Calculated properties

According to DFT-PBEsol, In on Al's site in zinc-blende AlAs in F-43m (neutral) has a distance from In to As (the 4 nearest As) of 2.60 Å and a stretching force constant between In and As (the 4 nearest As) of 6.0 eV/Å².